DFT results

* Sc3FeGe3 [C2/m]: r²SCAN Sc 3d projected DOS at the Fermi level (states/eV per Sc atom) 0.57, Fe 3d projected DOS at the Fermi level (states/eV per Fe atom) 0.73, Ge 4s projected DOS at the Fermi level (states/eV per Ge atom) 0.009, Ge 4p projected DOS at the Fermi level (states/eV per Ge atom) 0.15
* ScGe3 [No. 221]: r²SCAN Sc 3d projected DOS at the Fermi level (states/eV per Sc atom) 0.63, Ge 4s projected DOS at the Fermi level (states/eV per Ge atom) 0.10, Ge 4p projected DOS at the Fermi level (states/eV per Ge atom) 0.38
* SrMg2Pt2 [No. 139]: r²SCAN Sr 4d projected DOS at the Fermi level (states/eV per Sr atom) 0.34, Pt 5d projected DOS at the Fermi level (states/eV per Pt atom) 0.19
* AgSb [Cmcm]: r2SCAN+rVV10 Ag 4d projected DOS at the Fermi level (states/eV per Ag atom) 0.057, Sb 5s projected DOS at the Fermi level (states/eV per Sb atom) 0.048, Sb 5p projected DOS at the Fermi level (states/eV per Sb atom) 0.52
* NbVWMo [F-43m]: r²SCAN Nb 4d projected DOS at the Fermi level (states/eV per Nb atom) 0.61, V 3d projected DOS at the Fermi level (states/eV per V atom) 1.00, W 5d projected DOS at the Fermi level (states/eV per W atom) 0.38, Mo 4d projected DOS at the Fermi level (states/eV per Mo atom) 0.42
* La2Pt4CuSb3 [P-4m2]: r²SCAN La 5d projected DOS at the Fermi level (states/eV per La atom) 0.58, La 4f projected DOS at the Fermi level (states/eV per La atom) 0.094, Pt 5d projected DOS at the Fermi level (states/eV per Pt atom) 0.24, Cu 3d projected DOS at the Fermi level (states/eV per Cu atom) 0.11, Sb 5s projected DOS at the Fermi level (states/eV per Sb atom) 0.027, Sb 5p projected DOS at the Fermi level (states/eV per Sb atom) 0.28
* BaNi5Sb3 [No. 63]: r²SCAN Ba 5d projected DOS at the Fermi level (states/eV per Ba atom) 0.37, Ni 3d projected DOS at the Fermi level (states/eV per Ni atom) 0.63, Sb 5s projected DOS at the Fermi level (states/eV per Sb atom) 0.036, Sb 5p projected DOS at the Fermi level (states/eV per Sb atom) 0.33
* VCr4Ga [No. 12]: r²SCAN V 3d projected DOS at the Fermi level (states/eV per V atom) 0.70, Cr 3d projected DOS at the Fermi level (states/eV per Cr atom) 0.34, Ga 4s projected DOS at the Fermi level (states/eV per Ga atom) 0.015, Ga 4p projected DOS at the Fermi level (states/eV per Ga atom) 0.16
* LaNi6Ge4 [No. 187]: r²SCAN La 5d projected DOS at the Fermi level (states/eV per La atom) 0.66, La 4f projected DOS at the Fermi level (states/eV per La atom) 0.051, Ni 3d projected DOS at the Fermi level (states/eV per Ni atom) 0.65, Ge 4s projected DOS at the Fermi level (states/eV per Ge atom) 0.030, Ge 4p projected DOS at the Fermi level (states/eV per Ge atom) 0.33
* MoRu2 [No. 194]: r²SCAN Mo 4d projected DOS at the Fermi level (states/eV per Mo atom) 1.05, Ru 4d projected DOS at the Fermi level (states/eV per Ru atom) 1.06
* Nb3VRu2 [No. 65]: r²SCAN Nb 4d projected DOS at the Fermi level (states/eV per Nb atom) 0.34, V 3d projected DOS at the Fermi level (states/eV per V atom) 0.65, Ru 4d projected DOS at the Fermi level (states/eV per Ru atom) 0.30
* Mg4RhPtIn2 [No. 187]: r²SCAN Rh 4d projected DOS at the Fermi level (states/eV per Rh atom) 0.53, Pt 5d projected DOS at the Fermi level (states/eV per Pt atom) 0.21, In 5s projected DOS at the Fermi level (states/eV per In atom) 0.069, In 5p projected DOS at the Fermi level (states/eV per In atom) 0.78
* Ag12GaSn3 [P4/mmm]: r²SCAN Ag 4d projected DOS at the Fermi level (states/eV per Ag atom) 0.051, Ga 4s projected DOS at the Fermi level (states/eV per Ga atom) 0.11, Ga 4p projected DOS at the Fermi level (states/eV per Ga atom) 0.55, Sn 5s projected DOS at the Fermi level (states/eV per Sn atom) 0.089, Sn 5p projected DOS at the Fermi level (states/eV per Sn atom) 0.58
* Zr3RuB7 [No. 63]: r²SCAN Zr 4d projected DOS at the Fermi level (states/eV per Zr atom) 0.56, Ru 4d projected DOS at the Fermi level (states/eV per Ru atom) 0.88, B 2p projected DOS at the Fermi level (states/eV per B atom) 0.11
* Y7Zr [Fm-3m]: r²SCAN Y 4d projected DOS at the Fermi level (states/eV per Y atom) 1.01, Zr 4d projected DOS at the Fermi level (states/eV per Zr atom) 1.37
* Pd8Al2Ge [C2/m]: r²SCAN Pd 4d projected DOS at the Fermi level (states/eV per Pd atom) 0.27, Al 3p projected DOS at the Fermi level (states/eV per Al atom) 0.38, Ge 4s projected DOS at the Fermi level (states/eV per Ge atom) 0.073, Ge 4p projected DOS at the Fermi level (states/eV per Ge atom) 0.53
* Ti4C3 [No. 166]: r²SCAN Ti 3d projected DOS at the Fermi level (states/eV per Ti atom) 0.57, C 2p projected DOS at the Fermi level (states/eV per C atom) 0.054
* BaScMg4 [No. 216]: r²SCAN Ba 5d projected DOS at the Fermi level (states/eV per Ba atom) 0.75, Sc 3d projected DOS at the Fermi level (states/eV per Sc atom) 1.73
* Y3Ir2Ge4 [C2/m]: r²SCAN Y 4d projected DOS at the Fermi level (states/eV per Y atom) 0.66, Ir 5d projected DOS at the Fermi level (states/eV per Ir atom) 0.42, Ge 4s projected DOS at the Fermi level (states/eV per Ge atom) 0.021, Ge 4p projected DOS at the Fermi level (states/eV per Ge atom) 0.19
* Ta3Ru5B2 [No. 127]: r²SCAN Ta 5d projected DOS at the Fermi level (states/eV per Ta atom) 0.26, Ru 4d projected DOS at the Fermi level (states/eV per Ru atom) 0.080, B 2p projected DOS at the Fermi level (states/eV per B atom) 0.008
* MgPtBi [No. 216]: r²SCAN Pt 5d projected DOS at the Fermi level (states/eV per Pt atom) 0.25, Bi 6s projected DOS at the Fermi level (states/eV per Bi atom) 0.017, Bi 6p projected DOS at the Fermi level (states/eV per Bi atom) 0.63
* Zr2Ag [C2/m]: r²SCAN Zr 4d projected DOS at the Fermi level (states/eV per Zr atom) 0.94, Ag 4d projected DOS at the Fermi level (states/eV per Ag atom) 0.052
* Sr2LaGa4 [No. 71]: r²SCAN Sr 4d projected DOS at the Fermi level (states/eV per Sr atom) 0.46, La 5d projected DOS at the Fermi level (states/eV per La atom) 0.86, La 4f projected DOS at the Fermi level (states/eV per La atom) 0.056, Ga 4s projected DOS at the Fermi level (states/eV per Ga atom) 0.007, Ga 4p projected DOS at the Fermi level (states/eV per Ga atom) 0.46
* MgRh2Zn2 [No. 12]: r²SCAN Rh 4d projected DOS at the Fermi level (states/eV per Rh atom) 0.75, Zn 3d projected DOS at the Fermi level (states/eV per Zn atom) 0.014
* YbAuZn [No. 62]: r²SCAN Yb 5d projected DOS at the Fermi level (states/eV per Yb atom) 0.79, Yb 4f projected DOS at the Fermi level (states/eV per Yb atom) 0.81, Au 5d projected DOS at the Fermi level (states/eV per Au atom) 0.060, Zn 3d projected DOS at the Fermi level (states/eV per Zn atom) 0.006
* Ta2Nb5Co6 [No. 166]: r²SCAN Ta 5d projected DOS at the Fermi level (states/eV per Ta atom) 0.78, Nb 4d projected DOS at the Fermi level (states/eV per Nb atom) 0.87, Co 3d projected DOS at the Fermi level (states/eV per Co atom) 0.78
* MgNiRh4Ga2 [No. 123]: r²SCAN Ni 3d projected DOS at the Fermi level (states/eV per Ni atom) 0.54, Rh 4d projected DOS at the Fermi level (states/eV per Rh atom) 0.31, Ga 4s projected DOS at the Fermi level (states/eV per Ga atom) 0.028, Ga 4p projected DOS at the Fermi level (states/eV per Ga atom) 0.11
* LaRhSn5 [No. 123]: r²SCAN La 5d projected DOS at the Fermi level (states/eV per La atom) 0.52, La 4f projected DOS at the Fermi level (states/eV per La atom) 0.17, Rh 4d projected DOS at the Fermi level (states/eV per Rh atom) 0.65, Sn 5s projected DOS at the Fermi level (states/eV per Sn atom) 0.099, Sn 5p projected DOS at the Fermi level (states/eV per Sn atom) 0.37
* AgP2Se6 [No. 15]: r2SCAN+rVV10 Ag 4d projected DOS at the Fermi level (states/eV per Ag atom) 0.19, P 3p projected DOS at the Fermi level (states/eV per P atom) 0.030, Se 4p projected DOS at the Fermi level (states/eV per Se atom) 0.51
* CuMnPtO6 [No. 15]: r2SCAN+U Cu 3d projected DOS at the Fermi level (states/eV per Cu atom) 0.19, Mn 3d projected DOS at the Fermi level (states/eV per Mn atom) 0.11, Pt 5d projected DOS at the Fermi level (states/eV per Pt atom) 0.35, O 2p projected DOS at the Fermi level (states/eV per O atom) 0.26
* La2Mg16In [No. 160]: r²SCAN La 5d projected DOS at the Fermi level (states/eV per La atom) 0.86, La 4f projected DOS at the Fermi level (states/eV per La atom) 0.082, In 5s projected DOS at the Fermi level (states/eV per In atom) 0.020, In 5p projected DOS at the Fermi level (states/eV per In atom) 0.28
* Ti2Pd2Au [No. 63]: r²SCAN Ti 3d projected DOS at the Fermi level (states/eV per Ti atom) 1.19, Pd 4d projected DOS at the Fermi level (states/eV per Pd atom) 0.13, Au 5d projected DOS at the Fermi level (states/eV per Au atom) 0.20